DFT results

formula & case & functional & remark & transition-state Bader charge of the reacting hafnium atom [e] & transition-state Bader charge of the reacting oxygen atom [e] & transition-state Bader charge of the reacting nitrogen atom [e] & transition-state Bader charge of the reacting hydrogen atom [e] \\
\hline
bare monoclinic HfO2(-111) & reaction N2H4 → NHNH2* + H* (dissociative adsorption), 1.31 nm² cell & r²SCAN+rVV10 & charges from the smooth valence density & 2.61 & -1.33 & -0.95 & 0.61 \\